Simulation summary

We ran HSE06 on Ba at the K position in cubic FeKF$_{3}$ [Pm$\bar{3}$m, No. 221] (substitution level 1/8) and found that its total magnetic moment per cell is 31.25 μB and its maximum spin magnetic moment on a single atom is 3.666 μB. We ran r2SCAN+D3(BJ) on Al at the C position in rhombohedral MgK$_{2}$C$_{2}$O$_{6}$ [R$\bar{3}$m, No. 166] (substitution level 1/8) (remark: doubtful: the moment doesn't fit the electron count, so bands are partly filled on this k-mesh) and found that its total magnetic moment per cell is 0.794 μB and its maximum spin magnetic moment on a single atom is 0.143 μB. We ran r2SCAN on Mo at the vanadium position in rhombohedral AlFe$_{4}$VSi$_{2}$ [R$\bar{3}$m, No. 166] (substitution level 1/4) and found that its total magnetic moment per cell is 0.999 μB and its maximum spin magnetic moment on a single atom is 0.341 μB. When Fe at the W position in sanmartinite (WZnO$_{4}$) (substitution level 1/4) is calculated with SOGGA, the total magnetic moment per cell is 2 μB and the maximum spin magnetic moment on a single atom is 1.601 μB. We ran r2SCAN+D3(BJ) on Hg at the Ga position (site 4 of 6) in trigonal Ga$_{6}$Se$_{5}$S [P3m1, No. 156] (substitution level 1/24) (remark: doubtful) and found that its total magnetic moment per cell is 0.137 μB and its maximum spin magnetic moment on a single atom is 0.011 μB. When Bi at the Te position in orthorhombic AgLaSrS$_{2}$Te [Cmcm, No. 63] (25% Bi substitution) is calculated with MGGAC (remark: doubtful: the k-mesh, or the interpolation on it, may be too coarse), the total magnetic moment per cell is 0.336 μB and the maximum spin magnetic moment on a single atom is 0.113 μB. We ran r2SCAN+D4 on a neutral Ga interstitial in Ga5Al3P3As5 [P3m1] (48-atom cell) (remark: doubtful) and found that its total magnetic moment per cell is 0.370 μB and its maximum spin magnetic moment on a single atom is 0.028 μB. We ran PBEsol on a neutral In-on-P antisite defect (next to 4 In) in trigonal GaIn$_{5}$P$_{2}$As$_{4}$ [P3m1, No. 156] (calculated in a cell of 36 atoms) (remark: doubtful) and found that its total magnetic moment per cell is 0.257 μB and its maximum spin magnetic moment on a single atom is 0.041 μB. We ran HSE06+D3(BJ) on P at the Se position (site 6 of 6) in triclinic Ga$_{3}$InTeSe$_{3}$ [P1, No. 1] (substitution level 1/12) (remark: doubtful) and found that its total magnetic moment per cell is 0.500 μB and its maximum spin magnetic moment on a single atom is 0.151 μB. We ran MS0 on a neutral Sr monovacancy (23-fold site) in trigonal VSr$_{3}$Si$_{2}$O$_{8}$ [P$\bar{3}$m1, No. 164] (calculated in a cell of 42 atoms) and found that its total magnetic moment per cell is 7 μB. When a neutral Rb monovacancy in tetragonal CuRb$_{2}$F$_{5}$ [P4/mmm, No. 123] (calculated in a cell of 32 atoms) is calculated with vdW-DF-cx (remark: doubtful), the total magnetic moment per cell is 0.019 μB and the maximum spin magnetic moment on a single atom is 0.603 μB. When Cd substituting for Li in LiIO3 [P3] (1 in 6) is calculated with PBEsol (remark: doubtful: the moment doesn't fit the electron count, so bands are partly filled on this k-mesh), the total magnetic moment per cell is 0.844 μB and the maximum spin magnetic moment on a single atom is 0.051 μB. We ran PBEsol on As at the Te position in rhombohedral PdLi$_{2}$TeO$_{6}$ [R3, No. 146] (substitution level 1/4) and found that its total magnetic moment per cell is 1 μB and its maximum spin magnetic moment on a single atom is 0.081 μB. We ran PBEsol on W substituting for K in KTaO3 [Pm-3m] (1 in 8) (remark: doubtful: the moment doesn't fit the electron count, so bands are partly filled on this k-mesh) and found that its total magnetic moment per cell is 3.74 μB and its maximum spin magnetic moment on a single atom is 2.712 μB. We ran LAK on Ag substituting for Si in Mg2SiO4 [P-3m1] (1 in 4) and found that its total magnetic moment per cell is 1 μB and its maximum spin magnetic moment on a single atom is 0.654 μB. When Nb at the Si position in α-quartz SiO$_{2}$ (substitution level 1/9) is calculated with r2SCAN, the total magnetic moment per cell is 1 μB. We ran HSE06+D3(BJ) on Te substituting for I in CuI [P-3m1] (1 in 18) and found that its total magnetic moment per cell is 1 μB and its maximum spin magnetic moment on a single atom is 0.288 μB. When Ge substituting for Sb in ScSbO4 [I41md] (1 in 4) is calculated with PBEsol, the total magnetic moment per cell is 0.924 μB and the maximum spin magnetic moment on a single atom is 0.171 μB. When W at the Ru position in FeSi-type RuSi [P2$_{1}$3, No. 198] (substitution level 1/16) is calculated with mBEEF (remark: doubtful), the total magnetic moment per cell is 0.480 μB and the maximum spin magnetic moment on a single atom is 0.135 μB. When Ti at the In position in monoclinic AlGaInSb$_{3}$ [P2, No. 3] (substitution level 1/4) is calculated with r2SCAN+D3(BJ), the total magnetic moment per cell is 1 μB and the maximum spin magnetic moment on a single atom is 0.944 μB. When vanadium at the Fe position in orthorhombic GaFeCaO$_{4}$ [Cmcm, No. 63] (substitution level 1/6) is calculated with r2SCAN+rVV10 (remark: doubtful: the moment doesn't fit the electron count, so bands are partly filled on this k-mesh), the total magnetic moment per cell is 3.533 μB and the maximum spin magnetic moment on a single atom is 3.799 μB. When Sn at the Sb position in tetragonal In$_{4}$PAsSb$_{2}$ [P$\bar{4}$m2, No. 115] (substitution level 1/8) is calculated with r2SCAN (remark: doubtful), the total magnetic moment per cell is 0.259 μB and the maximum spin magnetic moment on a single atom is 0.060 μB. We ran SCAN on Lu at the Ca position in cubic CaSrGe [F$\bar{4}$3m, No. 216] (substitution level 1/8) (remark: doubtful: the moment doesn't fit the electron count, so bands are partly filled on this k-mesh) and found that its total magnetic moment per cell is 0.778 μB and its maximum spin magnetic moment on a single atom is 0.035 μB. When Ni substituting for Ga in beta-GaSe [P63/mmc] (1 in 16) is calculated with r2SCAN+rVV10, the total magnetic moment per cell is 1 μB and the maximum spin magnetic moment on a single atom is 0.809 μB.